Within BEEF-vdW, Ga-site Mg (3-fold site) in tetragonal iron trigallide (#136) (1 in 24) is found to have a total magnetization of the cell of 1 Bohr magnetons and a largest on-site spin moment of 0.580 Bohr magnetons.
Within PBEsol, Zr-site vanadium in monoclinic zirconium tin sulfide ZrSnS₄ (#4) (1 in 4) is found to have a total magnetization of the cell of 1 Bohr magnetons and a largest on-site spin moment of 0.759 Bohr magnetons.
Se-site Br (site 1 of 6) in a sheet of WMo₄S₄Se₆ (1 in 12) was studied in HISS (remark: doubtful), where its total magnetization of the cell equals 1 Bohr magnetons and its largest on-site spin moment equals 0.466 Bohr magnetons.
A neutral H vacancy (site 2 of 2) in trigonal Sc₂H₂ClBr₃ (#156) (32-atom cell) was studied in LDA (remark: doubtful: the moment doesn't fit the electron count, so bands are partly filled on this k-mesh), where its total magnetization of the cell equals 0.785 Bohr magnetons and its largest on-site spin moment equals 0.207 Bohr magnetons.
Within r²SCAN, a neutral F vacancy (site 2 of 3) in orthorhombic francium yttrium fluoride FrY₂F₇ (#65) (30-atom cell) is found to have a total magnetization of the cell of 1 Bohr magnetons and a largest on-site spin moment of 0.054 Bohr magnetons.
S-site Sb (site 3 of 8) in trigonal magnesium mercury zinc sulfide Mg₂HgZn₅S₈ (#156) (1 in 24) was studied in HSE06 (remark: doubtful), where its total magnetization of the cell equals 0.000 Bohr magnetons and its largest on-site spin moment equals 0.000 Bohr magnetons.
Within WC, As-site Ge (site 1 of 4) in rhombohedral CdIn₄As₄Se (#160) (1 in 16) (remark: doubtful: the moment doesn't fit the electron count, so bands are partly filled on this k-mesh) is found to have a total magnetization of the cell of 0.615 Bohr magnetons and a largest on-site spin moment of 0.176 Bohr magnetons.
P substituting for Se (next to 3 Cd and 1 Zn) in Cd2HgZn2Se5 (R3m) (1 in 20) was studied in PBEsol (remark: doubtful: the moment doesn't fit the electron count, so bands are partly filled on this k-mesh), where its total magnetization of the cell equals 0.521 Bohr magnetons and its largest on-site spin moment equals 0.096 Bohr magnetons.
A neutral interstitial H atom in trigonal BaRhO₆I (#149) (27-atom cell) was studied in LDA, where its total magnetization of the cell equals 1 Bohr magnetons and its largest on-site spin moment equals 0.158 Bohr magnetons.
Te-site P (5-fold site) in orthorhombic sodium platinum telluride Na₂PtTe₂ (#36) (1 in 12) was studied in r2SCAN+rVV10, where its total magnetization of the cell equals 1 Bohr magnetons and its largest on-site spin moment equals 0.286 Bohr magnetons.
Within PBEsol, Zn-site Cu in lithium niobate-type zinc metagermanate (1 in 8) is found to have a total magnetization of the cell of 1 Bohr magnetons and a largest on-site spin moment of 0.627 Bohr magnetons.
Within r²SCAN, a neutral Na vacancy in orthorhombic sodium hydrogen difluoride (#58) (32-atom cell) is found to have a total magnetization of the cell of 1 Bohr magnetons and a largest on-site spin moment of 0.226 Bohr magnetons.
Within HSE06, Cl substituting for Se in NpOSe (P4/nmm) (1 in 8) is found to have a total magnetization of the cell of 25 Bohr magnetons and a largest on-site spin moment of 2.977 Bohr magnetons.
A neutral Ir vacancy (site 1 of 2) in tetragonal Cr-Ir-Rh compound CrIr₂Rh (#119) (32-atom cell) was studied in PBEsol (remark: doubtful), where its total magnetization of the cell equals 9.199 Bohr magnetons.
Te-site Sb in monoclinic Ba₆S₅Te (#12) (1 in 4) was studied in r2SCAN+D3(BJ)-ATM, where its total magnetization of the cell equals 1 Bohr magnetons and its largest on-site spin moment equals 0.594 Bohr magnetons.
Within BLYP, I-site Te (site 1 of 2) in orthorhombic cesium chromium triiodide (#60) (1 in 24) is found to have a total magnetization of the cell of 31 Bohr magnetons and a largest on-site spin moment of 3.671 Bohr magnetons.
Rh substituting for Ge in cristobalite-like GeSe2 (I-42d) (1 in 10) was studied in r²SCAN, where its total magnetization of the cell equals 0.999 Bohr magnetons and its largest on-site spin moment equals 0.491 Bohr magnetons.
Within PBEsol, Zn-site Pd in cubic zinc oxide (#216) (1 in 16) is found to have a total magnetization of the cell of 2.031 Bohr magnetons and a largest on-site spin moment of 1.146 Bohr magnetons.
Within PBEsol, a neutral Al vacancy in orthorhombic gallium aluminum nitride Ga₅AlN₆ (#25) (48-atom cell) is found to have a total magnetization of the cell of 3 Bohr magnetons and a largest on-site spin moment of 0.491 Bohr magnetons.
Within PBEsol, Te-site Bi (site 3 of 3) in trigonal Mg₄Zn₄S₅Te₃ (#156) (1 in 9) (remark: doubtful) is found to have a total magnetization of the cell of 0.124 Bohr magnetons and a largest on-site spin moment of 0.030 Bohr magnetons.
A neutral Bi vacancy in KCu2BiCl6 (R-3) (40-atom cell) was studied in r²SCAN, where its total magnetization of the cell equals 3 Bohr magnetons and its largest on-site spin moment equals 0.348 Bohr magnetons.
Within PBEsol+U, Fe substituting for Si in beta-Y2Si2O7 (C2/m) (1 in 6) is found to have a total magnetization of the cell of 4 Bohr magnetons and a largest on-site spin moment of 3.701 Bohr magnetons.
Within r²SCAN, a neutral Li interstitial in HfVBr6 (P-31m) (24-atom cell) is found to have a total magnetization of the cell of 7.998 Bohr magnetons and a largest on-site spin moment of 2.478 Bohr magnetons.
Bi substituting for Te (site 1 of 2) in CsRbAg2ZrTe4 (P2) (1 in 16) was studied in LDA, where its total magnetization of the cell equals 0.984 Bohr magnetons and its largest on-site spin moment equals 0.631 Bohr magnetons.